With r2SCAN, we obtain for Sr2MnPt3As4 (space group P-4m2, no. 115) a total magnetic moment per atom of 0.42 μB/atom. With r2SCAN, we obtain for Ag3ZrCl2F6 (space group C2/m, no. 12) a total magnetic moment per atom of 0.08 μB/atom. Calculations on OsO2Br2 (space group I4/mmm) with r2SCAN+rVV10 yield a total magnetic moment per atom of 0.00 μB/atom. With r2SCAN+U, we obtain for Ba2CoPtO6 (space group P-3m1) a total magnetic moment per atom of 0.00 μB/atom. With r2SCAN, we obtain for Ti4RhIn3 (space group P4/mmm, no. 123) a total magnetic moment per atom of 0.00 μB/atom. Calculations on Sc7Fe2Te2 (space group Imm2, no. 44) with r2SCAN yield a total magnetic moment per atom of 0.11 μB/atom. With r2SCAN, we obtain for Ca2Ni17 (space group R-3m, no. 166) a total magnetic moment per atom of 0.54 μB/atom. With r2SCAN, we obtain for LaFe4Zn8 (space group I4/mmm) a total magnetic moment per atom of 0.00 μB/atom. With r2SCAN, we obtain for MgMnNi2C (space group P4/mmm) a total magnetic moment per atom of 0.00 μB/atom. Calculations on BaMgIrIn2 (space group P4/mmm) with r2SCAN yield a total magnetic moment per atom of 0.13 μB/atom. Calculations on KNi3AlSi3O10(OH)2 (space group P1) with r2SCAN+U yield a total magnetic moment per atom of 0.27 μB/atom. Calculations on Mg3CoRh2Sn3 (space group P-62m, no. 189) with r2SCAN yield a total magnetic moment per atom of 0.08 μB/atom. With r2SCAN, we obtain for FeIn3 (space group P42/mnm) a total magnetic moment per atom of 0.50 μB/atom. With r2SCAN, we obtain for CrFeB2 (space group Amm2) a total magnetic moment per atom of 0.70 μB/atom. With r2SCAN, we obtain for La4NiGa (space group P21/m) a total magnetic moment per atom of 0.00 μB/atom. With r2SCAN, we obtain for Zr3Co3Ga (space group Cmcm, no. 63) a total magnetic moment per atom of 0.00 μB/atom. With r2SCAN+U, we obtain for Ce2NCl2F (space group Ibam, no. 72) a total magnetic moment per atom of 0.00 μB/atom. Calculations on MoMnGaN (space group P-3m1, no. 164) with r2SCAN yield a total magnetic moment per atom of 0.00 μB/atom. With r2SCAN, we obtain for La5Co2Au (space group I4/mcm) a total magnetic moment per atom of 0.00 μB/atom. Calculations on Na3Cd2RuO6 (space group C2/m, no. 12) with r2SCAN yield a total magnetic moment per atom of 0.00 μB/atom. Calculations on ZnMn2Te4 (space group Fd-3m, no. 227) with r2SCAN+rVV10 yield a total magnetic moment per atom of 1.14 μB/atom. With r2SCAN+rVV10, we obtain for AgAu2F8 (space group P-1) a total magnetic moment per atom of 0.00 μB/atom. Calculations on Sr2MgFeO6 (space group Fm-3m, no. 225) with r2SCAN+U yield a total magnetic moment per atom of 0.40 μB/atom. Calculations on Cs2CuBr4 (space group Pnma, no. 62) with r2SCAN+U+rVV10 yield a total magnetic moment per atom of 0.00 μB/atom. Calculations on NiP3O9 (space group Pccn, no. 56) with r2SCAN+U yield a total magnetic moment per atom of 0.00 μB/atom. With r2SCAN, we obtain for Rb2BaNp2O7 (space group I4/mmm, no. 139) a total magnetic moment per atom of 0.00 μB/atom. Calculations on ScHfTi2Sb2 (space group I4mm, no. 107) with r2SCAN yield a total magnetic moment per atom of 0.00 μB/atom. Calculations on FeCoPt (space group P63/mmc, no. 194) with r2SCAN yield a total magnetic moment per atom of 1.72 μB/atom. Calculations on Y3Mg2C (space group Cmmm, no. 65) with r2SCAN yield a total magnetic moment per atom of 0.26 μB/atom. With r2SCAN+U, we obtain for Rb3Co2F9 (space group C2, no. 5) a total magnetic moment per atom of 0.00 μB/atom. With r2SCAN, we obtain for Sr2HgF8 (space group Immm, no. 71) a total magnetic moment per atom of 0.00 μB/atom. Calculations on La4Ga (space group P-421c, no. 114) with r2SCAN yield a total magnetic moment per atom of 0.00 μB/atom.